DFT results

We ran DFT (PBEsol) on a slab cut parallel to the (001) plane of MgAs2 (thickness ~8 Å, Bi replacing the outermost As atoms) and found that its electron affinity (EA) is 3.5 eV.
When a slab cut parallel to the (110) plane of Zr3Fe2Rh (~9 Å thick ({110} of the parent cubic lattice), outermost Fe replaced by Ni) is calculated with DFT (PBEsol), the magnetic moment per atom is 0.1 μB/atom.
We ran DFT (PBEsol) on Mn6Sn2CN (space group C2/m, monoclinic) and found that its formation energy per atom is -0.1 eV atom⁻¹.
We ran MS0 on the CaRh2GaSi (100) surface (space group I4mm, tetragonal) (8.2 Å thick film) and found that its DOS within ~0.2 eV of EF is 0.549 states/eV per atom.